Calculated properties

| crystal | space group | system | method | result |
|---|---|---|---|---|
| orthorhombic nickel monosilicide | Pmmn | [010] axis strained by +2.4%, remaining dimensions unchanged | DFT-PBEsol | average DOS within approximately ±0.2 eV of the Fermi level 0.280 states/eV per atom; mean magnitude of the group velocity on the Fermi surface 5.712 10⁵ m/s; energy relative to the unstrained structure 4.514 meV atom⁻¹; stress along the uniaxial loading direction (positive for tension) 5.204 GPa |
| orthorhombic LiLa$_{4}$AuO$_{8}$ | Cmmm | - | vdW-DF-cx | enthalpy of formation -2.83 eV/atom |
| monoclinic Hf$_{2}$Zr$_{3}$VN$_{6}$ | C2 | -3% axial strain in the [010] direction | DFT-PBEsol | theoretical bandgap energy 0.00 eV |
| trigonal IrRhNiAl$_{3}$ | P3m1 | - | MACE-MPA-0 (machine-learned potential) | C44 57.62 GPa; Poisson's ratio (Hill) 0.344; polycrystalline P-wave velocity 5.693 km s⁻¹; transverse sound velocity v$_{t}$ of the polycrystalline aggregate 2.779 km s⁻¹; Debye temperature from elastic constants 392.5 K |